antipolar orthorhombic (Pbca) ZrO2 with Pr on 12.5% of the cation sites and compensating vacancies on 3.12% of the O sites, stress-free, one quasi-random Zr28Pr4O62 cell by r2SCAN (remark: not checked against measurements) → shortest edge of the pseudocubic cell 5.136 Å, middle edge of the pseudocubic cell 5.191 Å, longest edge of the pseudocubic cell 5.274 Å
amorphous indium gallium zinc oxide with an atomic ratio of In:Ga:Zn = 5:1:6, O atom (neighbours Ga at 2.00 Å (which has 5 O), Zn at 2.01 Å (4 O), In at 2.06 Å (4 O), Zn at 2.06 Å (4 O); 1.72 Å from the defect) at an O vacancy (charge +2; the missing O was bonded to 2 In and 2 Zn; nearest metals Zn at 2.2 Å, In at 2.2 Å, Zn at 2.6 Å, In at 2.6 Å and Ga at 3.3 Å), 1 eV broadening applied, energy calibrant: measured ZnO peak by r2SCAN with half a core hole (remark: not checked against measurements; a learned potential made the glass) → peak cross-section of the O K-edge absorption (1st of 2 peaks) 1.36 Mb, peak cross-section of the O K-edge absorption (2nd of 2 peaks) 0.52 Mb
N migration along a Σ3 [1-10](112) symmetric tilt boundary of bcc-Ta by r2SCAN (remark: this method missed its lab check) → migration barrier of the interstitial N (along [1-10]) 2.01 eV, migration barrier of the interstitial N (along [11-1]) 1.99 eV
alpha-quartz silica, complex formed by a Mg atom occupying a Si lattice site and a Mg atom occupying a Si lattice site, most favourable atomic arrangement for each defect charge by HSE06 (remark: the supercell may bias an open shell's anisotropy; depends on the cell's size; it may have changed its form; not checked against measurements) → change in formation energy at -2% biaxial strain in the (001) plane (charge -1, Fermi level at the valence band top) 306 meV
titanium monosilicide in Pnma, Mg atom occupying a Ti lattice site by optB86b-vdW on r2SCAN geometries (remark: not checked against measurements) → solution energy (against bulk Mg and bulk Ti) 2.31 eV
cubic indium oxide, complex formed by a Zn atom occupying an In lattice site and a Zn atom occupying an In lattice site, charge -1, spin 1/2, on the In site with 6 O at a mean 2.18 Å and the In site with 6 O at a mean 2.19 Å, about C1 symmetry, nucleus: In with 6 O at 2.13 to 2.25 Å, 2.25 Å from the atom with the most spin by HSE06 (remark: this charge is never the stable one; the isotropic part lacks core polarization) → isotropic ¹¹⁵In hyperfine coupling a -91.4 MHz, axial ¹¹⁵In hyperfine coupling b (A∥ = a + 2b) -0.90 MHz
fluorinated monoclinic HfO2(001), with 7.6 bridging F per nm², F atom (bonded to Mo, and to Hf of the surface; one of 3 alike) of intact adsorbed MoF6, coverage 0.95 per nm² by r2SCAN+rVV10 (remark: one of several forms of this termination; the surface is metastable, as it has a lower form; partly dissociated, with a bond stretched by over 18%; at best metastable, as a reacted form is lower) → bond length F-Mo 2.17 Å, bond length F-Hf (to the surface) 2.15 Å, height above the adsorbate-free surface's top heavy atom 1.1 Å
bare Ru(0001), ordered monolayer of the phosphonic acid C10H6F17O3P (R-PO(OH)2 → RPO3H* + ½ H2, R = 1H,1H,2H,2H-perfluorodecyl), 3.17 molecules per nm², 2 per cell by rev-vdW-DF2 → number of gauche bonds in the tails 0 per cell, mean number of bonds to the surface 3 per molecule, mean bond length from the molecule's O to the surface's Ru 2.24 Å